Al4Cu3La2Ge (space group P-4m2) was studied in r²SCAN, where its heat of formation equals -0.48 eV atom⁻¹.
Fe2Y4Cd3 (space group P2/m) was studied in MACE-MPA-0 (machine-learned potential), where its heat of formation equals -0.18 eV atom⁻¹.
Within MACE-MPA-0 (machine-learned potential), Cd2SnPb3Te6 (space group P-3m1) (ordered P-3m1 structure with 0% unlike-atom pairs) is found to have a heat of formation of -0.37 eV atom⁻¹.
Cs2Sr2AsSb (space group P4mm) was studied in SCAN+rVV10 (remark: doubtful: it includes the strain energy of another functional's geometry), where its heat of formation equals -0.94 eV atom⁻¹.
C9F5N (space group P-1) was studied in rev-vdW-DF2 (remark: doubtful: it includes the strain energy of another functional's geometry), where its heat of formation equals -0.23 eV atom⁻¹.
Na2CdSnSe4 (space group I-4) was studied in GGA-PBEsol, where its heat of formation equals -0.69 eV atom⁻¹.
Pb2AgCa (space group P4/nmm) was studied in PET-MAD-S 1.6 (machine-learned potential), where its heat of formation equals -0.32 eV atom⁻¹.
P4Te3 (space group R-3m) was studied in WC (remark: doubtful: it includes the strain energy of another functional's geometry), where its heat of formation equals 0.20 eV atom⁻¹.